Simulation summary

Crystal; Space group; Case; Theory; Phonon resistivity ρph perpendicular to c at T = 300 K [uOhm cm]; Phonon contribution to the c-axis resistivity at 300 K [uOhm cm]; Electron-phonon coupling strength λ; Electron mean free path λ (300 K) [nm]
LaNiAl3; No. 107; -; DFT-r2SCAN; 21.37; 27.75; 0.418; 6.544
Si2Sn; P4/nmm; -; DFT-PBEsol; 10.56; 791.7; 0.628; 10.71
NiCo2Si2; No. 156; -; DFT-r2SCAN; 14.16; 25.66; 0.267; 6.981
Ca2Pt3Ag; No. 166; constrained to the Ca2Pt3Cu lattice; DFT-PBEsol; 21.44; 22.04; 0.328; 7.213